First-principles data

Calculations on the (10-11) surface of rhombohedral Sc<sub>2</sub>C [R-3m] (14.1 Å thick) with hybrid DFT (HSE06) yield a density of states within about 0.2 eV of the Fermi level of 0.590 states/eV per atom.
With BEEF-vdW, we obtain for the (110) surface of Heusler ZrNi2Ga [Fm-3m] (4.3 Å film) a density of states within about 0.2 eV of the Fermi level of 1.031 states/eV per atom.
With WC, we obtain for a slab model of the (100) surface of Au<sub>2</sub>Cu<sub>8</sub>Si (thickness ≈ 13 Å, indices referred to the ordered cell) a density of states within about 0.2 eV of the Fermi level of 0.273 states/eV per atom.
Calculations on the (100) surface of Nb3MoCN2 [Immm] (4.4 Å film) with WC (remark: doubtful) yield a density of states within about 0.2 eV of the Fermi level of 0.501 states/eV per atom.
With HISS+SOC, we obtain for the (001) surface of monoclinic Pt<sub>2</sub>Ag [P2<sub>1</sub>/m] (8.3 Å thick) a density of states within about 0.2 eV of the Fermi level of 0.583 states/eV per atom.
With hybrid DFT (HSE06), we obtain for a slab model of the (100) surface of Sc<sub>2</sub>PdSi<sub>2</sub> (thickness ≈ 13 Å, indices referred to the ordered cell) a density of states within about 0.2 eV of the Fermi level of 0.466 states/eV per atom.
With DFT (r2SCAN), we obtain for a slab model of the (100) surface of SrMgAg (thickness ≈ 9 Å, indices referred to the ordered cell) a density of states within about 0.2 eV of the Fermi level of 0.541 states/eV per atom.
With DFT (r2SCAN), we obtain for the (100) surface of HfFe4Ge2 [P42/mnm] (10.4 Å film) a density of states within about 0.2 eV of the Fermi level of 0.470 states/eV per atom, a spin polarisation near the Fermi level of -3.08 % and a largest spin moment on one atom of 3.139 μB.